Calculated properties

compound, space group, system, functional, normalized positron density integrated over a sphere of radius 2 Å centered on the Co vacancy [%]
Co2FeGa, Fm-3m, vacancy: Co, two-component LDA, 83